Simulation summary

crystal	space group	case	theory	remark	specific surface energy [J/m2]
C8KNa7O16	P1, #1	(001) face	r2SCAN+rVV10	-	0.37
InTe2Y	P63/mmc, #194	(0001) face	r2SCAN+rVV10	-	0.25
As16Ba15EuSr8	P1, #1	(100) face	r2SCAN	-	0.42
Be3HgTe4	Pmn21, #31	(100) face	r2SCAN+rVV10	-	0.41
Cs2N2O2Sc3	P-3m1, #164	(0001) face	r2SCAN+rVV10	-	0.07
CdScHf2N2	P63/mmc	(10-12) surface	LDA	-	1.97
Mo3TcV4	I4/mmm, #139	(114) face	r2SCAN	-	3.00
AlIn2Na3Te6	I-42d, #122	(110) face	r2SCAN+rVV10	perhaps lowered by a distortion	0.38
ordered In0.25Al0.75P	Pmn21, #31	(120) face	r2SCAN	-	0.85
Li3Mg2Al7Sb4Te8	P1	(010) surface	r2SCAN+rVV10	-	0.30
AsCLa3	Pnma, #62	(203) face	r2SCAN	-	0.78
Zn2Ti3Ta2O13	P-1	(101) surface	r2SCAN	-	1.06
HfTa2Co2CuInSnGe	P3m1	(10-10) surface, no spin	r2SCAN	may be polar	2.29
AcGe3	R-3m	(02-21) surface	r2SCAN	perhaps lowered by a distortion	0.57
BCaCdF8Li	I-4m2, #119	(112) face	r2SCAN	-	0.48
IrAlGe	F-43m	(111) surface	r2SCAN	-	1.07